DFT results

formula, symmetry, case, experimental value, theory, remark, ΔEf [eV per atom]
Hf3Te2, I4/mmm, -, -, HSE06+D3(BJ), -, -0.8
tetragonal BeCu2, "I4/mmm, #139", -, -, PET-OMat-S (machine-learned potential), -, -0.1
HfScB4, P6/mmm, 1 + 1 superlattice, -, GGA-PBEsol, -, -1.0
hexagonal RbZn5, "P6/mmm, #191", -, -, HSE, doubtful: it includes the strain energy of another functional's geometry, 0.1
monoclinic Ag2CdGeTe2Se2, "C2, #5", -, -, PET-OMAD-S (machine-learned potential), -, -0.2
cubic K3TeO4Cl, "P-43m, #215", -, -, HSE, -, -1.6
La3AlC, Pm-3m, -, -, HSE, -, -0.3
orthorhombic GaAl2P3, "C222, #21", -, -, WC, -, -0.5
rhombohedral BaMgF2, "R-3m, #166", -, -, HSE, doubtful: it includes the strain energy of another functional's geometry, -2.8
tetragonal Cs2SiCl5I, "I4mm, #107", -, -, PBEsol+D3, -, -1.7
tetragonal Cs2SbOCl5, "I4mm, #107", -, -, r²SCAN, -, -1.6
trigonal CaMg2Sb2, "P-3m1, #164", -, -, GGA-PBEsol, -, -0.7
trigonal WTa2V3C3, "P3m1, #156", -, -, r2SCAN+SOC, -, -0.5
tetragonal BiTaO4, "I41/a, #88", -, -, GAM, -, -1.9
tetragonal ZnTe, "I4/m, #87", -, "ZnTe (zincblende, F-43m): formation enthalpy = -120.5 kJ/mol, or -0.6244 eV/atom (298 K)", HSE, -, -0.5
W2Mo2Te5Se3, Pm, -, -, rVV10, -, -0.2